{"compound": "4H-GaSe", "system": "atomically thin sheet, 1 layer", "measured": "GaSe (phase not stated): electron affinity = 3.35 eV", "method": "PBE+D3(BJ)", "electron affinity (EA) [eV]": 3.8}
{"compound": "O4SiSn(0 1 0)", "space_group": "Cmmm", "system": "6.4 Å film", "method": "PBE", "E_vac − E_VBM [eV]": 7.5}
{"compound": "Se4SnTa", "space_group": "P2/m", "system": "atomically thin sheet, 2 layers", "method": "PBE+D3(BJ)", "cleaving energy [J m⁻²]": 0.5}
{"compound": "4H-Ge", "space_group": "P6_3/mmc", "system": "neutral H_i, 72-atom cell, from the pure elements", "method": "PBEsol", "remark": "doubtful", "ΔEf [eV]": 1.1}
{"compound": "Sb3GaSe4Te2", "system": "sheet", "method": "PBE", "remark": "doubtful", "E_vac − E_VBM [eV]": 5.1}
{"compound": "HfZrN2", "space_group": "I41/amd", "system": "(001) surface, 4.6 Å film", "method": "PBE", "work function [eV]": 2.8}
{"compound": "Al2CuIr", "system": "slab cut parallel to the (110) plane, about 8 Å thick, with Pt for the outermost Al", "method": "PBEsol", "mean nearest-neighbour distance [Å]": 2.476, "thickness excluding van der Waals radii [Å]": 6.930, "distance from a substituted site to the nearest host atom in the film [Å]": 2.517}
{"compound": "HfZrTiGeO8", "space_group": "I-4", "method": "SevenNet-0 (machine-learned potential)", "remark": "doubtful: the cell and its end members may not have kept one structure", "mixing enthalpy with respect to I-4 HfZrTi2O8 and I-4 HfZrGe2O8 [meV per atom]": -4.397}
{"compound": "CdO6V2(0 1 0)", "space_group": "C2/m", "system": "3.6 Å film", "method": "HSE06", "calculated lowest direct band-gap energy E_dir [eV]": 4.142}
{"compound": "In2PtSr(0 0 1)", "space_group": "Cmcm", "system": "4.0 Å film", "method": "PBE", "work function [eV]": 3.6}
{"compound": "zincblende OZn", "measured": "OZn (P63mc): static permittivity = 8.5 (300 K)", "method": "PBE", "remark": "doubtful", "static εr": 13}
{"compound": "TaW(1 0 0)", "space_group": "Cmmm", "system": "8.1 Å film", "method": "vdW-DF", "D(E) averaged from about 0.2 eV below to about 0.2 eV above EF [states/eV per atom]": 1.039}
{"compound": "AsOTa(0 1 0)", "space_group": "P2_1/c", "system": "11.3 Å film", "method": "r2SCAN", "surface energy per unit area [J m⁻²]": 0.9}
{"compound": "Na2CoAlO4", "space_group": "C2/m", "method": "PBEsol", "remark": "doubtful", "mean electronic dielectric constant ε∞": 4.784, "isotropically averaged refractive index n(λ → ∞)": 2.187}
{"compound": "AuCuSn2", "space_group": "P-3m1", "system": "(10-10) surface, 11.0 Å film", "method": "r²SCAN+rVV10+SOC", "remark": "doubtful: it includes the strain energy of another functional's geometry", "surface energy per unit area [J m⁻²]": 1.0}
{"compound": "Pt3Se4Te2(1 0 0)", "space_group": "C2/m", "system": "13.4 Å film", "method": "PBE", "surface energy per unit area [J m⁻²]": 0.6}
{"compound": "ClNa(1 1 0)", "system": "8.1 Å film", "measured": "ClNa (Fm-3m): surface energy = 0.3 J/m² (experimental)", "method": "MS2", "remark": "doubtful: it includes the strain energy of another functional's geometry", "surface energy per unit area [J m⁻²]": 0.4}
{"compound": "MoP", "space_group": "P63/mmc", "system": "(10-10) surface, 8.3 Å film", "method": "revPBE", "remark": "doubtful: it includes the strain energy of another functional's geometry", "surface energy per unit area [J m⁻²]": 1.4}
{"compound": "SiO2", "space_group": "C2221", "system": "(110) surface, 12.9 Å film", "measured": "bulk SiO2 (phase not stated): band gap = 9.0 eV (300 K)", "method": "HSEsol", "calculated VBM–CBM gap [eV]": 4.0}
{"compound": "PtSSe3V", "space_group": "Pm", "system": "atomically thin sheet, 2 layers", "method": "PBE+D3(BJ)", "D(E) averaged from about 0.2 eV below to about 0.2 eV above EF [states/eV per atom]": 0.376, "spin polarization ratio near the Fermi energy [%]": 60.41, "maximum atom-resolved spin moment [μB]": 1.068}
{"compound": "B2BaS4", "space_group": "Cc", "system": "neutral V_B (3-fold site), 28-atom cell", "method": "optB88-vdW", "M_tot per cell [μB]": 1, "maximum atom-resolved spin moment [μB]": 0.454}
{"compound": "Ga3NP2", "space_group": "Cc", "method": "PBEsol+D3", "ΔHf [eV per atom]": -0.4}
{"compound": "LiZn", "space_group": "Pm-3m", "system": "(110) surface, 4.3 Å film", "method": "PBE+D3(BJ)", "work function [eV]": 3.0}
{"compound": "Al4CuRh", "space_group": "I422", "system": "Li_Cu, 1 in 4", "method": "PBEsol", "energy of substitution [eV]": 0.6}
{"compound": "beta-Ga2O3(1 0 0)", "space_group": "C2/m", "system": "17.9 Å film", "method": "RPBE", "E_vac − E_VBM [eV]": 6.9}
{"compound": "S3TaTeW", "space_group": "P3m1", "method": "PBE", "D(E) averaged from about 0.4 eV below to about 0.4 eV above EF [states/eV per atom]": 0.390}
{"compound": "GeMoSi3W", "space_group": "P4mm", "system": "Pb_Mo, 1 in 4", "method": "MS2", "remark": "doubtful: it includes the strain energy of another functional's geometry", "energy of substitution [eV]": 7.6}
{"compound": "Al2GaN3", "space_group": "Cm", "method": "PBE+D3", "volume [Å^3/atom]": 11}
{"compound": "Si2Ta3Zr", "space_group": "Pmc2_1", "system": "neutral Zr_Ta (next to 4 Si, 7 Ta and 4 Zr), 24-atom cell", "method": "PBE", "mean radial displacement of the defect's first coordination shell (positive outward) [Å]": 0.015, "largest displacement magnitude among host-lattice atoms [Å]": 0.044}
{"compound": "GePt2Si(0 1 0)", "space_group": "P2_1/m", "system": "5.5 Å film", "method": "PBE", "work function [eV]": 4.7}
{"compound": "ZrWAl6", "space_group": "C2/m", "system": "under +1% of biaxial strain in the (001) plane ({101} on the underlying tetragonal axes)", "method": "PBEsol", "lattice constant a [Å]": 9.490, "lattice parameter b [Å]": 3.883, "unit-cell edge length c [Å]": 7.666}
{"compound": "MoFeP", "space_group": "Pnma", "system": "(010) surface, 3.6 Å film", "method": "optB88-vdW", "remark": "doubtful: it includes the strain energy of another functional's geometry", "surface energy per unit area [J m⁻²]": 2.7}